DFT results

## interstitial C near the interface of SiO2 on the polar faces of 4H-SiC, 0.5 Å into the 4H-SiC from interface 1, the Si face, (0001), of 4H-SiC against SiO2, bonded to 2 C + 1 Si at charge +2, bonded to 1 C + 3 Si at charge -2, Fermi level at the VBM of 4H-SiC, against graphite
r²SCAN results
remark: one site in one model; not checked against measurements
formation energy, charge state +2: 3.84 eV
formation energy, charge state +1: 4.10 eV
formation energy, charge state 0: 5.00 eV

## AlMe3 adsorbed on bare Si(111), with adatoms and rest atoms (2×2), coverage 0.65 per nm², intact
HSE06-D3//r2SCAN+rVV10 results
remark: the same calculation in r2SCAN+rVV10 missed its lab check; counts from the monomer, though the vapour can be largely dimers; at best metastable, as a reacted form is lower in r2SCAN+rVV10
E_ads (negative for stable adsorption): -1.26 eV